We ran LAK on delta-Ni2Al3 [P-3m1] (remark: not checked against measurements) and found that its total Fermi surface area, summed over both spins is 20.8 Å⁻², its Fermi velocity averaged over the Fermi surface is 8.40 ×10⁵ m/s and its N(EF) is 0.217 states/(eV atom).

We ran HSE06 on r²SCAN geometries on an O atom (bonded to 4 Zn; 3.45 Å from the defect) at interstitial H (charge -1; as H on metal; nearest metals Zn at 1.7 Å, Zn at 1.8 Å, In at 2.1 Å, Zn at 3.1 Å and Zn at 3.7 Å) in amorphous indium zinc oxide with an atomic In:Zn ratio of 1:2 (remark: such values missed their lab check; a learned potential made the glass; usually not the lowest form at this charge) and found that its ¹⁷O NMR quadrupolar coupling parameter C_Q is 2.69 MHz.

We ran PBEsol on a (111) superlattice of perovskite SrTiO3 and SrZrO3 (2 and 2 cation planes in turn, stress-free, space group Pc, pseudocubic axes a ≤ b ≤ c) (remark: the same calculation in r2SCAN+rVV10 missed its lab check; omits the quantum motion that keeps real SrTiO3 non-polar) and found that its soft TO mode frequency for E ∥ a is 87 cm-1, its soft-mode frequency ωs in the b direction is 68 cm-1, its soft-mode frequency (E ∥ c) is 68 cm-1, its fraction of the a-axis ionic permittivity due to the soft mode is 0.28, its fraction of the b-axis ionic permittivity due to the soft mode is 0.43 and its relative weight of the soft mode in the phonon part of the permittivity (E ∥ c) is 0.43.

When a Sc_{In} center in zincblende InAs is calculated with HSE06 (remark: this method missed its lab check), the only stable charge state is 0.00 e.

When the gas-phase ion-pair formation e⁻ + i-C3F7 → CF3CCF3⁺ (rearranged) + F⁻ + e⁻ (parent molecule: heptafluoroisopropyl radical) is calculated with ωB97M-V//ωB97X-D3(BJ) (remark: not checked against measurements), the 0 K thermochemical threshold energy is 9.80 eV.

We ran DLPNO-CCSD(T)/CBS//B3LYP-D4 plus ωB97M-V/SMD solvation on aqueous Si–Cl bond breaking by H2O with HF as promoter in Si(SiH3)3–Cl (cluster model for Si following halogen-based etching) (3 further explicit waters, etchant at 1 mol/L, an alternative to the lowest path found, direct path with no adduct) (remark: this method missed its lab check) and found that its Δ‡G at 25 °C (greatest increase from the reactants or any preceding local minimum) is 56.7 kJ mol⁻¹.

When the reaction O-HfCl3* + H2O → O-HfCl2(OH)* + HCl (co-reactant's ligand exchange; following O-H* + HfCl4 → O-HfCl3* + HCl; the grafted Hf is bonded to two O and one OH of the surface) on hydroxylated monoclinic HfO2(-111), with 2.3 terminal OH and 2.3 bridging OH per nm² (1.31 nm² cell) is calculated with ωB97M-V//r²SCAN+rVV10 (remark: not checked against measurements), the E_ads before reaction (negative = bound) is -1.45 eV and the energy of the separated products relative to the separated reactants is -0.14 eV.

When hcp Zr (10-13)[1-210] symmetric tilt grain boundary is calculated with r²SCAN (remark: not checked against measurements), the energy per unit area to cleave the defect-free crystal along the boundary planes is 3.74 J/m2.

We ran r²SCAN ΔSCF on a Hf atom (bonded to 7 O at 2.16 to 2.30 Å and 1 C at 2.25 Å; bonded to the added C; 3.1 Å into the monoclinic HfO2(010) from the electrode's outer plane) at C on O's site (2.2 Å into the monoclinic HfO2(010) from the electrode's outer plane) in a stack of TiN(001)/m-HfO2(010)/TiN(001) stack with 3.7 extra O atoms per nm² (remark: atoms' shifts narrowly missed their lab check; one small model of the interface; the shift's zero is unsure by a few tenths of an eV; the frozen core made Hf's shifts 21% too large in test molecules) and found that its Hf 4f binding energy shift referenced to the average in defect-free monoclinic HfO2(010) at 3–5.5 Å from the metal is -0.24 eV.

When wurtzite Al0.67Sc0.33N with Mg on 4.17% of the cation sites and O on 4.17% of the anion sites (stress-free, one quasi-random Al30Sc16Mg2N46O2 cell, uniform polarization reversal through the layered hexagonal structure) is calculated with r²SCAN, the ferroelectric polarization Ps along c, half of the total reversal 2P_s is 105.4 μC cm⁻².

We ran r²SCAN on an In atom (bonded to 6 O; 3.63 Å from the defect) at an O vacancy holding one H (charge -1; as H on metal; the missing O was bonded to 3 In and 1 Ga; nearest metals In at 1.7 Å, Ga at 2.2 Å, In at 2.2 Å, Ga at 2.5 Å and Ga at 3.5 Å) in amorphous In-Ga oxide (In:Ga = 2:1) (remark: not checked against measurements; a learned potential made the glass; metals trap two of the electrons, and in HSE06 such forms are almost never as stable as charge +1; without the cell's charged background, about 0.2 eV higher per unit of positive charge; with the core hole its sign may differ) and found that its In 1s XPS binding energy shift (initial-state approximation) referenced to the mean of all In sites in the defect-free film is -0.14 eV and its initial-state In 1s core-level binding energy shift relative to the same atom in the defect-free structure is -0.36 eV.

We ran LDA on CaZrO3 in its perovskite form (stress-free, space group Pnma, pseudocubic axes a ≤ b ≤ c, single domain at 0 K and fixed strain) (remark: not checked against measurements) and found that its secant permittivity along a between ±1 MV/cm is 51.4, its polarization change ΔP along a under an applied field of 1 MV/cm is 4.46 μC cm⁻² and its energy storage density at 1 MV/cm along the a axis is 2.21 J/cm³.

We ran DD-r²SCAN on As on Si's site in β-Si3N4 [P63/m] (net spin 1 μB at charge 0 and 0 μB at charge -1, in a metastable form at charge -1) (remark: one charge is never the lowest (negative U); such values missed their lab check) and found that its Eem^vert (e⁻ capture, initial q = 0) is 1.50 eV, its vertical absorption energy for exciting an electron from the defect at charge -1 to the conduction band is 4.36 eV, its vertical luminescence energy for valence-band hole capture, initial defect charge -1 is 2.59 eV and its Franck-Condon photoionization energy for hole release from charge 0 is 5.45 eV.

When a surface N atom (bonded to 3 Al, and to Al of the adsorbate; 1.7 Å below the adsorbate-free surface's top heavy atom) beside the adsorbed product of the step N-H* + AlMe2(OiPr) → N-AlMe(OiPr)* + CH4 on AlN(10-10), with one NH2 on each top Al and one H on each top N (coverage 1.08 per nm²) is calculated with HSE06 ΔSCF on r²SCAN+rVV10 geometries (remark: its lab check passed, but had no case like this; the product may have lower forms), the N 1s core-level binding energy (CLBE, from the surface's pre-adsorption vacuum level, aligned to one measured peak) is 401.04 eV and the ΔBE(N 1s) vs. the substrate peak is 0.10 eV.

When gaseous SiMe2I2⁺ (doublet, rearranged, cation of: diiododimethylsilane) is calculated with ωB97X-D3(BJ), the ZPVE is 2.082 eV.

When randomly placed Pd atoms on Si sites in PdSi [Pnma] (6.2 per 100 lattice sites, or 12% of the Si sites) is calculated with r²SCAN on PBEsol geometries (remark: a cell changed shape, which a film might not allow), the N(EF) is 0.26 states/(eV atom).

When polar orthorhombic (Pca21) ZrO2 with N on 3.12% of the anion sites and F on 3.12% of the anion sites (stress-free, Zr32O60N2F2 cell) is calculated with r²SCAN+rVV10 (remark: not checked against measurements), the a lattice parameter is 5.272 angstrom, the b lattice parameter is 5.069 angstrom and the cell parameter c is 5.099 angstrom.

When hexafluoroacetylacetone (enol) adsorbed on hydroxylated hexagonal La2O3(0001), with 10.0 OH per nm² (coverage 0.83 per nm², intact) is calculated with rev-vdW-DF2//r²SCAN+rVV10 (remark: not checked against measurements; one of several forms of this termination; the surface is metastable, as it has a lower form; a bond of the surface opens), the adsorption energy, defined as E(adsorbate/surface) − E(surface) − E(free adsorbate) is -1.62 eV.

When an In atom (bonded to 6 O; 3.94 Å from the defect) at an O vacancy (charge +2; the missing O was bonded to 3 In and 1 Ga; nearest metals Ga at 2.1 Å, In at 2.3 Å, In at 2.6 Å, In at 2.6 Å and Ga at 3.3 Å) in low-density a-InGaZnO4 (ρ = 5.53 g/cm³) is calculated with r²SCAN (remark: such values missed their lab check, which had only other elements; a learned potential made the glass; includes a lasting rearrangement of the glass), the C_Q(¹¹⁵In) is 133 MHz and the EFG tensor asymmetry is 0.76.

We ran HSE06 on r²SCAN geometries on an In atom (bonded to 6 O; 2.67 Å from the defect) at interstitial H (charge +1; as a hydroxyl; nearest metals In at 2.6 Å, In at 2.7 Å, In at 2.7 Å, Ga at 2.9 Å and In at 3.0 Å) in amorphous In-Ga-Zn oxide (In:Ga:Zn = 10:1:1) (remark: such values missed their lab check, which had only other elements; a learned potential made the glass) and found that its C_Q(¹¹⁵In) is 262 MHz.

We ran CCSD(T)//ωB97X-D3(BJ) on the gas-phase dissociation HNEt2 → NHEt + C2H5 (parent molecule: diethylamine) (remark: not checked against measurements) and found that its bond cleavage energy at 0 K is 3.46 eV.

We ran HSE06 on r²SCAN+rVV10 geometries on wurtzite Al0.67Sc0.33N with B on 8.33% of the cation sites ((0001) film at 0% biaxial strain, one quasi-random Al28Sc16B4N48 cell, uniform polarization reversal through the layered hexagonal structure) and found that its calculated E_gap (at the transition state) is 2.61 eV.

We ran optB88-vdW//rev-vdW-DF2 on adsorbed SiH3OCH(CH3)2 on the Si termination of C49-TiSi2(021) (indexed with a < c < b) (remark: the same calculation in rev-vdW-DF2 missed its lab check on binding energies) and found that its harmonic Gibbs free energy of adsorption at 10 Pa and 200 °C is 0.64 eV, its harmonic Gibbs free energy of adsorption at 10 Pa and 300 °C is 0.90 eV and its harmonic Gibbs free energy of adsorption at 10 Pa and 400 °C is 1.16 eV.

We ran ωB97M(2)//PBE0-D3(BJ) on the gas-phase reaction Sb(NEt2)3 + H2O → Sb(NEt2)2(OH) + HNEt2 (remark: not checked against measurements) and found that its enthalpy of reaction at 298 K is -28.5 kJ mol⁻¹.